Simulation summary

When ordered GaSe₀.₅S₀.₅ (space group P6̄m2, no. 187) is calculated with r2SCAN+D3(BJ), the lattice constant a is 3.665 Å and the lattice constant c is 15.80 Å.